{"compound": "39R-carborundum", "system": "+1.5% biaxial strain in the (11-20) plane", "experimental value": "unstrained SiC (cubic, F-43m): smallest direct gap 6.0 eV (300 K)", "method": "DFT-PBEsol", "calculated direct band gap [eV]": 2.770}
{"compound": "Cr₂SbTe", "space_group": "P-6m2", "system": "+2.4% biaxial strain in the (0001) plane", "method": "DFT (r2SCAN)", "out-of-plane strain normal to (0001) [%]": -1.892}